Within r²SCAN+rVV10, SnMoSe4 in C2/m is found to have a density ρ of 5.978 g/cm³, a nearest-neighbor distance averaged over all atoms of 2.571 Å, a unit-cell edge length a of 12.38 Å, an interaxial angle β in the conventional cell of 100.2 degrees and a mean Mo-site bond distance (CN = 6) of 2.555 Å.
Hf2SnSiO8 in Cmm2 was studied in MACE-MPA-0 (machine-learned potential), where its lowest optical-branch frequency at the BZ center (negative for an imaginary mode) equals 99.77 cm-1.
Within MS-PBEl, Pd3Pt3Si8 in P2/m is found to have a mean density of states in a window of roughly ±0.4 eV centred on E$_F$ of 0.324 states/eV per atom.
monoclinic La$_4$Pd$_3$Rh in Cm, No. 8 (Cm ordering) was studied in DFT (PBEsol), where its average volume per atom equals 24.0 Å³/atom.
monoclinic ordered Cd$_{0.25}$Hg$_{0.25}$Zn$_{0.5}$Te in Pm, No. 6 (under biaxial strain of +1.2% in the (001) plane) was studied in DFT (PBEsol), where its average volume per atom equals 31.5 Å³/atom.
Within r2SCAN meta-GGA, rhombohedral Ca$_4$NiS$_6$ in R$\bar{3}$c, No. 167 is found to have a bulk modulus B$_0$ of 50 GPa.
PtN2 in Pa-3 was studied in HISS (remark: doubtful), where its electron effective mass m* equals 0.74 mₑ.
Within r2SCAN meta-GGA, monoclinic Sr$_2$CaCoS$_6$ in P2$_1$/c, No. 14 is found to have a Debye temperature from elastic constants of 319.6 K.